First-principles data

Crystal	Space group	System	Functional	Substitution energy E_sub [eV]
WMoS2Se2	P-6m2, No. 187	antimony substitutional on tungsten, substitution level 1/4	PBE+D3(BJ)	4.67